Within r2SCAN+rVV10, Sc3As2S (space group Immm) is found to have a calculated band-gap energy of 0.00 eV.

A H_i^× center in YPt9Ga2 (space group P4/mmm) (24-atom cell, μi = μi(pure element)) was studied in r2SCAN+SOC (remark: doubtful: it includes the strain energy of another functional's geometry), where its formation energy equals 0.14 eV.

A two-dimensional structure of MnS2O6F2 (space group P-3) (number of layers: 1) was studied in r2SCAN+D3(BJ), where its largest single-site spin moment (m_max) equals 4.447 μ_B.

Within PET-OMat-S (machine-learned potential), Ta2Nb2AsP7 (space group P1) is found to have a polycrystalline transverse sound velocity of 3.408 km s⁻¹ and a Debye temperature ΘD from the average sound velocity of 442.4 K.

Within r2SCAN meta-GGA, Zr2Nb2C3 (11-20) (space group R-3m) (film thickness 8.0 Å) is found to have a mean nearest-neighbour distance of 2.142 Å, a film thickness t from the outermost nuclear positions of 6.696 Å and a closest atom–atom distance of 2.056 Å.

Within r2SCAN meta-GGA, La2Cu3ZnSn4 (space group P-4m2) is found to have a lattice parameter a of 4.474 Å, a c-axis lattice parameter of 10.91 Å, a density ρ of 7.673 g/cm^3, a mean nearest-neighbour distance of 2.761 Å and a mean interatomic distance between zinc and its 4 nearest neighbouring atoms of 2.673 Å.

Within HSE06 hybrid DFT, Mg2Pd2Ga3 (001) (space group C2/m) (film thickness 18.6 Å) (remark: doubtful: it includes the strain energy of another functional's geometry) is found to have a surface energy of 1.33 J/m².

The (001) surface of NbNiAs (space group Pnma) (7.2 Å film) was studied in PBEsol+DMFT, where its largest long-lived d-shell local moment in the paramagnetic state equals 0.181 μ_B, its maximum instantaneous local moment of a d shell equals 1.741 μ_B and its quasiparticle mass renormalisation equals 1.243.

Within BEEF-vdW, a Si_In center (site 2 of 2) in ordered In0.8Al0.2Sb (space group F222) (substitution level 1/12) is found to have a calculated occupied-unoccupied gap of 0.000 eV.

Within PET-OMat-S+D3(BJ) (machine-learned potential), ScSbS3 (space group P21/m) is found to have an average volume per atom of 22.5 Å3/atom.

Within r2SCAN meta-GGA, a Co_W center in CaWO4 (space group C2/c) (substitution level 1/4) is found to have a total magnetization of the cell of 3 μ_B and a largest single-site spin moment (m_max) of 1.666 μ_B.

NiAuSn4 (101) (space group P4/mmm) (film thickness 3.7 Å) was studied in BEEF-vdW (remark: doubtful: it includes the strain energy of another functional's geometry), where its surface energy equals 0.43 J/m².

Within HSE12s, BeZn4S3Te2 (11-20) (space group R3m) (film thickness 5.9 Å) is found to have a calculated minimum direct band gap of 2.525 eV.

A Nb_Cd center in Cu2CdSiS4 (space group Pmn21) (substitution level 1/4) was studied in DFT (PBEsol), where its ΔE_sub equals 1.78 eV.

Within evGW@r2SCAN, SnSiGe2C4 (space group I212121) is found to have a calculated band-gap energy of 2.08 eV.

Sc2HfPd3Ge3 (110) (space group Amm2) (film thickness 5.5 Å) was studied in PET-MAD-S 1.6 (machine-learned potential), where its surface energy equals 1.97 J/m².

Within HSE06 hybrid DFT, MgCdHg3Te5 (010) (space group Imm2) (film thickness 9.2 Å) is found to have a calculated minimum direct band gap of 1.639 eV.

MnRe5Cd2Ge4 (space group Cmmm) was studied in MACE-MPA-0 (machine-learned potential) (remark: not the ground state), where its average volume per atom equals 18.0 Å3/atom.

Within MACE-MPA-0+D3(BJ) (machine-learned potential), Be2GeSiAs4 (space group I-4) is found to have an elastic constant C44 of 57.41 GPa, a maximum zone-centre phonon frequency ω_max of the modelled cell of 550.3 cm^-1, a Poisson's ratio (Voigt–Reuss–Hill average) of 0.287, a longitudinal wave speed cL in a polycrystal of 5.648 km s⁻¹, a polycrystalline transverse sound velocity of 3.089 km s⁻¹ and a Debye temperature ΘD from the average sound velocity of 383.5 K.

Within DFT (PBEsol), the (110) surface of Ti4TaFe5 (space group P4/mmm) (8.3 Å film) (remark: doubtful) is found to have a magnetization M of 0.04 μB per atom.

Pt2Ni8Ga (001) (space group C2/m) (film thickness 10.9 Å) was studied in r2SCAN meta-GGA, where its calculated band-gap energy equals 0.00 eV.

Within WC, Sn substituting for Ga in GaBPAs (space group R3m) (under -1.2% of biaxial strain in the (0001) plane (on the ordered crystal's own axes), 1 in 7) (remark: doubtful: it includes the strain energy of another functional's geometry) is found to have a ΔE_sub of 1.71 eV.

Cd3HgSe2Te2 (space group Pm) was studied in HSE06 hybrid DFT, where its calculated largest Eg near the Fermi energy equals 0.539 eV and its calculated occupied-unoccupied gap equals 0.539 eV.

A neutral O vacancy (site 1 of 3) in GeSi4O10 (space group F222) (30-atom cell, from the pure elements) was studied in optB88-vdW (remark: doubtful: it includes the strain energy of another functional's geometry), where its formation energy equals 3.99 eV.